DFT (PBEsol) gives Ca3PCl3 (Pm-3m) a formation energy from the elements of -2.06 eV per atom. hybrid DFT (HSE06) gives Nb6C2N (P312, trigonal) a V/N of 13.6 Å³/atom.